Calculated properties

Within r2SCAN, S substituting for Ti at the (101) twin boundary in C54 TiSi₂ (2.49 solute atoms per nm², with a the shortest axis and c the longest) (remark: the solute changed the boundary's structure) is found to have a d_min(S-Si) of 2.23 angstrom, a d_min(S-Ti) of 2.57 angstrom, a S solute Bader net charge of -1.37 e and a normal expansion relative to the clean grain boundary of 0.13 angstrom.
Within r2SCAN, the C11b MoSi₂ (112)[11̄0] symmetric tilt GB with S on Si sites (4.89 solute atoms per nm²) is found to have a d_min(S-Si) of 2.12 angstrom, a d_min(S-Mo) of 2.42 angstrom, a S solute Bader net charge of -1.29 e and a normal expansion relative to the clean grain boundary of -0.06 angstrom.
Within r2SCAN, S substituting for Co at the Σ9 (221)[1-10] symmetric tilt grain boundary in fluorite CoSi2 (0.79 solute atoms per nm²) (remark: the solute's site lies off the boundary plane) is found to have a d_min(S-Si) of 2.19 angstrom, a d_min(S-Co) of 2.35 angstrom, a S solute Bader net charge of -1.39 e and a normal expansion relative to the clean grain boundary of 0.04 angstrom.
Within r2SCAN, sulfur substituted for silicon at the (111) twin boundary in MnP-structured NiSi (2.63 solute atoms per nm²) is found to have a d_min(S-Si) of 2.18 angstrom, a d_min(S-Ni) of 2.22 angstrom, a S solute Bader net charge of -0.99 e and a normal expansion relative to the clean grain boundary of 0.00 angstrom.